Simulation summary

monoclinic hafnium oxide, In dopant on a Hf site complexed with an interstitial Cu atom (In_Hf–Cu_i), charge +1, spin 1/2, about C1 symmetry, nucleus: Hf with 7 O at 2.05 to 2.22 Å and 1 Cu at 2.58 Å, 2.58 Å from the atom with the most spin by DD-PBE0 on HSE06 geometries (remark: hardly checked against measurements for such a metal; the isotropic part lacks core polarization) -> ¹⁷⁷Hf isotropic hyperfine parameter a_iso -5.16 MHz, ¹⁷⁷Hf anisotropic hyperfine parameter b (A∥ = a + 2b) -0.29 MHz